Calculations on Co5Pd2 (space group C2/m) with PBEsol yield a total magnetic moment per atom of 1.3 μ_B/atom. With r2SCAN, we obtain for GaHf₄V₃ (space group Pmmm, no. 47) a total magnetic moment per atom of 1.0 μ_B/atom.